Simulation summary

r²SCAN gives the point defect S_O in alpha-quartz germanium oxide in P3₁21 (spin magnetic moments of 1 and 0 μB in charge states +1 and 0, respectively) (remark: the same atoms are lower as another defect) an offset ΔQ of the potential energy curve minima for charge states +1 and 0 of 2.33 amu^½ Å and a maximum atomic displacement between charge states +1 and 0 of 0.14 angstrom.
DD-r2SCAN gives the point defect Ni_Al in alpha-aluminium oxide (spin magnetic moments of 2 and 1 μB in charge states -1 and -2, respectively) an offset ΔQ of the potential energy curve minima for charge states -1 and -2 of 2.38 amu^½ Å and a maximum atomic displacement between charge states -1 and -2 of 0.25 angstrom.